Calculated properties

A Zn atom (bonded to 4 O; 3.18 Å from the defect) at an O vacancy holding one H (charge -1; as H on metal; the missing O was bonded to 1 Ga and 2 Zn; nearest metals Zn at 1.3 Å, Zn at 2.0 Å, Ga at 2.7 Å, Ga at 3.2 Å and Ga at 3.4 Å) in non-crystalline Ga-Zn oxide of metal composition Ga:Zn = 1:2 was studied in r2SCAN meta-GGA (remark: such values missed their lab check; a learned potential made the glass; metals trap two of the electrons, and in HSE06 such forms are almost never as stable as charge +1; the sign means little, as η is near 1), where its nuclear quadrupole coupling constant C_Q of ⁶⁷Zn equals -12.8 MHz and its asymmetry parameter η of the electric field gradient tensor equals 0.93.